Calculated properties

| crystal | space group | system | method | remark | Q (V_Co mechanism, equilibrium, Co-rich, from the most stable site) [eV] | equilibrium activation energy Q for diffusion via Si vacancies in the Co-rich limit, measured from its lowest-energy site [eV] | equilibrium activation energy Q for diffusion via Co vacancies in the Si-rich limit, measured from its lowest-energy site [eV] | Q (V_Si mechanism, equilibrium, Si-rich, from the most stable site) [eV] |
|---|---|---|---|---|---|---|---|---|
| cubic CoSi2 | Fm-3m | solute Ni atoms, rich conditions defined by equilibrium with the elemental solids or by vacancy formation energies falling to zero, other intermetallic or compound phases disregarded | r2SCAN | this method missed its lab check; this route is in doubt | 5.34 | 4.22 | 3.51 | 6.07 |